Computed values

Calculations on Cs2N3Br (P4/mbm, No. 127) with r²SCAN yield an enthalpy of formation of -0.87 eV/atom.
Calculations on MgCd3S2Te2 (Cm) with GGA-PBEsol yield an enthalpy of formation of -0.65 eV/atom.
With PET-OMAD-S (machine-learned potential), we obtain for PbSn3Se4 (Cmmm, No. 65) an enthalpy of formation of -0.46 eV/atom.
Calculations on Ag2SiS3 (Cmc2_1, No. 36) with HSE yield an enthalpy of formation of -0.46 eV/atom.
Calculations on Ba2PN3 (P-1) with HSE yield an enthalpy of formation of -0.97 eV/atom.
Calculations on ordered Cd0.5Hg0.5Te (P3m1, No. 156) with HSE yield an enthalpy of formation of -0.43 eV/atom.
Calculations on ZnAl2SeTe3 (P1, No. 1) with r²SCAN yield an enthalpy of formation of -0.67 eV/atom.
Calculations on Cr3CoTe8 (C2/m, No. 12) with r²SCAN (remark: doubtful: it includes the strain energy of another functional's geometry) yield an enthalpy of formation of -0.28 eV/atom.
With HSE, we obtain for Cu2Ga2Se3Te (C2, No. 5) an enthalpy of formation of -0.57 eV/atom.
With SOGGA, we obtain for V4SnC2Se (P-6m2, No. 187) (remark: doubtful: it includes the strain energy of another functional's geometry) an enthalpy of formation of -0.56 eV/atom.
Calculations on Ag2ZnF5 (Cmcm) with SOGGA (remark: doubtful: it includes the strain energy of another functional's geometry) yield an enthalpy of formation of -1.40 eV/atom.
Calculations on TiNb3C3 (R3m, No. 160) with TM (remark: doubtful: it includes the strain energy of another functional's geometry) yield an enthalpy of formation of -0.68 eV/atom.
With r2SCAN+rVV10, we obtain for Ba2IrNiZn6 (R-3m) an enthalpy of formation of -0.30 eV/atom.
With GGA-PBEsol, we obtain for YTiPt (P-62m) an enthalpy of formation of -0.79 eV/atom.
With HSE, we obtain for CrB4 (Pnnm) an enthalpy of formation of -0.14 eV/atom.
With r2SCAN+SOC, we obtain for InGaNSb (Pmn2_1, No. 31) an enthalpy of formation of 0.00 eV/atom.
Calculations on MgHfPt2Bi2 (I-42d, No. 122) with GGA-PBEsol yield an enthalpy of formation of -0.63 eV/atom.
Calculations on Mg2Zn3S3Te2 (R3m, No. 160) with r²SCAN yield an enthalpy of formation of -1.03 eV/atom.
With GGA-PBEsol, we obtain for CaY2Au2AgIn3 (Imm2) an enthalpy of formation of -0.69 eV/atom.
With GGA-PBEsol, we obtain for Cu2TlAlS4 (I-4, No. 82) an enthalpy of formation of -0.53 eV/atom.
Calculations on Y3AsS2 (Immm, No. 71) with mBEEF (remark: doubtful: it includes the strain energy of another functional's geometry) yield an enthalpy of formation of -2.05 eV/atom.
With r2SCAN+rVV10, we obtain for Sc4ZrTaCo6 (I4/mmm, No. 139) an enthalpy of formation of -0.33 eV/atom.
With r²SCAN, we obtain for Co5Pt6Cu (Cmmm, No. 65) an enthalpy of formation of -0.15 eV/atom.
Calculations on ordered In0.2Ga0.8Sb (Imm2, No. 44) with LDA yield an enthalpy of formation of -0.13 eV/atom.
With HSE, we obtain for VAl12 (Im-3, No. 204) (remark: doubtful: it includes the strain energy of another functional's geometry) an enthalpy of formation of -0.09 eV/atom.
Calculations on VMn3Te8 (R-3m, No. 166) with r²SCAN (remark: doubtful: it includes the strain energy of another functional's geometry) yield an enthalpy of formation of -0.42 eV/atom.
With AM05, we obtain for PbZnCd2SSe3 (Pm) (remark: doubtful: it includes the strain energy of another functional's geometry) an enthalpy of formation of -0.49 eV/atom.
Calculations on ordered InP0.75As0.25 (P3m1, No. 156) with r²SCAN yield an enthalpy of formation of -0.37 eV/atom.
With TM, we obtain for a sheet of ZrTaSnSe6 (Cm) (1 layer) (remark: doubtful: it includes the strain energy of another functional's geometry) an enthalpy of formation of -0.81 eV/atom.
Calculations on ordered Ge0.5Si0.5O2 (Cc, No. 9) with GGA-PBEsol yield an enthalpy of formation of -2.27 eV/atom.
Calculations on Ta5Se4 (I4/m, No. 87) with PET-MAD-S 1.6 (machine-learned potential) yield an enthalpy of formation of -0.58 eV/atom.
Calculations on SrAu2Ge2 (P4/nmm, No. 129) with HSE (remark: doubtful: it includes the strain energy of another functional's geometry) yield an enthalpy of formation of -0.47 eV/atom.